First-principles data

Crystal, Symmetry, Case, lab value, Theory, Theoretical E_gap [eV]
Zr₂TaSnSe₈, Pm, "2D slab, 1 layer thick", -, HSE06+D3(BJ), 0.00
Co₃PdNi₆, P2₁/m, "(010) slab, 3.5 Å thick layer", -, HISS, 0.00
TiNi₄Al₅, P4/mmm, "(110) slab, 6.0 Å thick layer", -, HSE12s, 0.00
Ti₁₀ON, P1̄, -, -, PBEsol+DMFT, 0.00
β-OsP₄, P1̄, "(001) slab, 18.7 Å thick layer", "bulk OsP4 (h, triclinic, P-1): band gap 0.6 eV (powder, 450 to 500 K, thermal gap, twice the resistivity activation energy, resistivity vs temperature)", HSE, 1.18
Mn2Co2SiGe, P-6m2, -, -, HSE, 0.00
ScNb₂B₄, Immm, "(100) slab, 7.8 Å thick layer", -, HSE, 0.00
TaVMo, -, "(100) film, about 8 Å thick (on the ordered crystal's own axes), with Cr for the outermost V", -, rMS-RPBEl, 0.00
Pd₃Se, I4̄, -, -, HSE, 0.00
RuPS, P2₁/c, "(001) slab, 5.4 Å thick layer", -, HISS, 0.58
IrF₄, Fdd2, "(010) slab, 16.7 Å thick layer", -, HSE, 0.82
ZrRhAs, P6̄2m, "(101̄0) slab, 11.5 Å thick layer", -, HSEsol, 0.00